Computed values

When SnCu4Sr2As3 in No. 115 is calculated with r²SCAN, the formation energy from the elements is -0.56 eV/atom.
When HfSc5P6 in No. 12 is calculated with r²SCAN, the C46 is 19.8 GPa.